Calculated properties

NbIrCuAl in F-43m, (110)-oriented surface, 4.3 Å thin film by r2SCAN → average distance from each atom to its closest neighbor 2.517 Å, extent of the slab's atomic coordinates along the surface normal 2.313 Å, min. internuclear distance 2.487 Å
LaAgCuGe2 in I-4m2 by LDA → near-Fermi-level density of states (DOS, window half-width ≈ 0.4 eV) 0.267 states/eV per atom
ZrCuGa in P-6m2 by PBEsol → wavenumber of the lowest-lying optical phonon at the Brillouin zone centre (negative if imaginary) 128.7 cm⁻¹
Ta7Cr6 in R-3m, (10-11) surface, 8.4 Å film by r2SCAN → γ_surf 3.24 J/m^2
AlGa4P2As3 in Cm by r2SCAN → hole conductivity effective mass (directional harmonic mean) 0.204 m0, enthalpy of mixing ΔH_mix from the Imm2 end members Al5P2As3 and Ga5P2As3 -2.081 meV/atom
CaAuCuGe2 in I-4m2, (100)-oriented surface, 6.3 Å thin film by HSE03 → near-Fermi-level density of states (DOS, window half-width ≈ 0.2 eV) 0.287 states/eV per atom
PdCuF6 in R-3, Cd substituting for Cu, 1 in 4 by vdW-DF-C09 → near-Fermi-level density of states (DOS, window half-width ≈ 0.4 eV) 0.321 states/eV per atom, electron spin polarization in an energy window around E_F -65.78 %, net magnetic moment of the simulation cell (spin only) 2.987 μB, highest spin moment of any atom 0.637 μB
V2W6CN7 in P3m1 by SCAN+rVV10 (remark: doubtful: it includes the strain energy of another functional's geometry) → formation enthalpy -0.51 eV atom⁻¹